* ZnTe (zinc telluride), W interstitial (W_{i}): r2SCAN+rVV10 (remark: the spin is unsure; a lower state may be missing) on-site magnetic moment of W in the +1 charge state, integrated over the PAW sphere 0.80 μ_B